DFT results

r2SCAN meta-GGA predicts that the nitrogen–zirconium complex (NO–ZrSi) in alpha-quartz silica in P3₂21 (charge +2, C1 symmetry, local vibrational mode: the only one, mainly a stretch of O-N) (remark: may lie within the host's longitudinal optical band) has a fraction of the mode's kinetic energy localized on the defect's N atom of 0.57, a fraction of the mode's kinetic energy on one O atom 1.33 Å from the defect N atom of 0.38 and a tilt of the defect N atom's oscillation direction away from the c-axis of 43 deg.
binary-encounter-Bethe (BEB) theory on Hartree-Fock orbitals with an ωB97M-V threshold gives gaseous SrI2 (name: strontium diiodide) (remark: not checked against measurements) an electron-impact TICS at 10 eV of 0.675 Å², an electron-impact TICS at 12 eV of 3.32 Å², an electron-impact TICS at 15 eV of 6.90 Å², an electron-impact TICS at 20 eV of 10.8 Å², an electron-impact TICS at 30 eV of 14.5 Å² and an electron-impact TICS at 50 eV of 15.8 Å².
optB88-vdW//rev-vdW-DF2 gives the reaction H2* → 2 H* on Ru(0001) precovered with 1.3 dmpd per nm² (1.59 nm² cell, dmpd: 2,4-dimethylpentadienyl) (remark: not checked against measurements) a reaction energy at infinite separation of the adsorbed species of -0.54 eV.
scalar-relativistic CCSD(T) predicts that a neutral Cl atom interacting with a second neutral Cl atom in vacuum (lowest state found, impact parameter b = 0, vs. E_cm) (remark: not checked against measurements; less sure, as one determinant describes the pair poorly) has a turning-point distance for a collision energy of 3000 eV of 0.2783 Å.
r2SCAN meta-GGA gives an O atom (bonded to 2 Ga and 1 Zn; 3.70 Å from the defect) at interstitial H (charge +1; as a hydroxyl; nearest metals Ga at 2.4 Å, Ga at 2.5 Å, Zn at 2.7 Å, Ga at 3.0 Å and Ga at 3.1 Å) in amorphous InGaZnO₄ (remark: not checked against measurements; a learned potential made the glass; without the cell's charged background, about 0.2 eV higher per unit of positive charge; with the core hole its sign may differ) an initial-state O 1s core-level shift (CLS) from the mean O binding energy in the defect-free film of 0.30 eV and a ΔE_B(O 1s, initial state) with respect to the same site in the defect-free cell of 0.23 eV.
r2SCAN+rVV10 predicts that a surface Si atom (bonded to F and 2 Si, and to F of the adsorbate; 1.4 Å below the adsorbate-free surface's top heavy atom; one of 2 alike) beside reacted F2 (split into 2 × F (on Si)) on Si(100)-(2×1), with one F on each dimer atom (coverage 0.85 per nm²) (remark: other products may be lower) has a length of the Si–F bond of 1.60 Å, a Si–Si bond length of 2.35 Å and a substrate–adsorbate bond distance d(Si–F) of 1.58 Å.
HSE06 ΔSCF gives a Si atom (bonded to 4 O at 1.59 to 1.66 Å; 0.1 Å into the amorphous HfO2 from the SiO2/HfO2 interface nearest the channel's upper face) in a stack of La-doped HfO₂/SiO₂ bilayer on the Si(001) substrate (remark: atoms' shifts narrowly missed their lab check; one small model of the interface; the frozen core made Si's shifts 12% too large in test molecules; includes this model's interface dipole) a Si 2p core-electron binding energy shift (ΔCEBE), with the average inside the silicon set to zero of 2.63 eV.
harmonic transition-state theory on optB88-vdW//rev-vdW-DF2 gives the elementary step Al(CH₃)I₂* + * → AlI₂* + CH₃* on Cu(111) (remark: the same calculation in rev-vdW-DF2 missed its lab check on barriers) a log10(k_1/s⁻¹), forward step, T = 200 °C of -1.1, a log10(k_1/s⁻¹), forward step, T = 300 °C of 1.2, a log10(k_1/s⁻¹), forward step, T = 400 °C of 2.8, a lg(k_rev/s⁻¹) at 300 °C, site-normalised, unit coverages of 10.8 and a log10 of the reactive uptake coefficient per gas-surface collision at T = 300 °C of 0.0.
r2SCAN+rVV10 predicts that the etch step HBr(g) → Br (on 1 Hf) + H (on 1 O) (HBr splitting its H-Br bond, starting over Hf and O) on aminated m-HfO₂(001) (3.8 bridging NH₂/nm², 3.8 bridging OH/nm²) (surface unit cell of 1.06 nm²) (remark: not checked against measurements; no saddle was found; the surface is metastable, as it has a lower form) has a transition-state energy relative to the initial state of the path of 0.00 eV.
ωB97M-V//ωB97X-D3(BJ) predicts that gas-phase elimination of atomic chlorine from GeCl₄⁺ yielding GeCl₃⁺ (remark: not checked against measurements) has an energy change on dissociation at 0 K of 0.92 eV.
PBE0-D3(BJ)/SMD//B3LYP-D4 with no outer waters predicts that the aqueous-phase ligand exchange [Zn(H₂O)₆]²⁺ + C₄H₄O₅²⁻ → [Zn(C₄H₄O₅)(H₂O)₅] + H₂O (ligand, in any protonation state: L-malate) (remark: the same calculation in ωB97M-V/SMD missed its lab check; the method's mean absolute error on like measurements is 8.8 log units) has a log10 K_assoc at T = 25 °C of 11.3.
ωB97X-D3(BJ) gives the reactant-side complex (gas-phase oxidative addition, PtCl₂(CO) + HCl → PtHCl₃(CO)) (S = 0) a ΔS with respect to the free reactants at 298 K and 1 bar of -137.0 J/(mol K) and a sum of Hirshfeld charges on the atoms of the first reactant of -0.22 e.
r2SCAN meta-GGA gives slip by 1/3[-12-10] on (10-11) in magnesium in P6₃/mmc a modulus of the Burgers vector for this slip of 3.180 Å.
scalar-relativistic r2SCAN predicts that a neutral V atom interacting with a neutral Cu atom in vacuum (lowest-energy state found, classical scattering from the repulsive branch, Cu incident on V at rest, as a function of laboratory energy) (remark: not checked against measurements) has an elastic stopping cross section at 225 eV of 353 eV Å², an elastic stopping cross section at 674 eV of 647 eV Å², an elastic stopping cross section at 2247 eV of 1150 eV Å² and an elastic stopping cross section at 6742 eV of 1810 eV Å².
scalar-relativistic LDA gives a neutral Cr atom interacting with a neutral Sb atom in vacuum (lowest state found, impact parameter b = 0, vs. E_cm) (remark: not checked against measurements) a turning-point distance for a collision energy of 1000 eV of 0.611 Å and a turning-point distance for a collision energy of 3000 eV of 0.4322 Å.
r2SCAN+rVV10 predicts that sphalerite-structure Al₀.₇₅Sc₀.₂₅N:In (16.7 at.% of cations) (0 GPa, Al₂₈Sc₁₂In₈N₄₈ quasirandom supercell, single configuration) has an ECN of Al of 4.0, a mean bond length at Al sites of 1.915 Å, an ECN of Sc of 4.0, a mean bond length at Sc sites of 2.071 Å, an ECN of In of 4.0 and a mean bond length at In sites of 2.135 Å.